HSE06+D3(BJ)//r2SCAN+rVV10 predicts that a 4-atom Mg cluster on α-cristobalite SiO2(101) with 4.9 single silanols per nm² (unreacted with the surface) (remark: the same calculation in r2SCAN+rVV10 missed its lab check; may include a change of the surface itself) has a ΔE(upright or heaped − flat-lying) of -0.62 eV.